DFT results

When Heusler InAg2Tm is calculated with r2SCAN, the ΔEf is -0.3 eV atom⁻¹.

When AlGaY6N8 [C2/m] is calculated with PET-MAD-S 1.6+D3(BJ) (machine-learned potential), the G_VRH is 88.42 GPa and the Hill-averaged Young's modulus is 226.2 GPa.

When Cu2Na [Fd-3m] is calculated with PBEsol, the wavenumber of the lowest-lying optical phonon at the Brillouin zone centre (negative if imaginary) is 128.0 cm^-1.

When LaOs3Pb2 [P6/mmm] is calculated with r2SCAN, the calculated band-gap energy is 0.0 eV.